Computed values

1. low-density amorphous structure of InGaZnO4 at 5.24 grams per cubic centimetre, O atom (bonded to 1 In, 1 Ga and 1 Zn; 3.83 Å from the defect) at an O vacancy holding two H (charge +2; as one H on metal and a hydroxyl; the missing O was bonded to 2 In and 2 Zn; nearest metals In at 2.0 Å, In at 2.2 Å, Zn at 2.2 Å, Zn at 2.3 Å and Ga at 3.4 Å): r2SCAN (remark: not checked against measurements; a learned potential made the glass; without the cell's charged background, about 0.2 eV higher per unit of positive charge; with the core hole its sign may differ) O 1s binding energy shift in the initial-state approximation, relative to the O mean in the pristine film 0.37 eV, initial-state ΔBE(O 1s) vs. the same atom without the defect 0.07 eV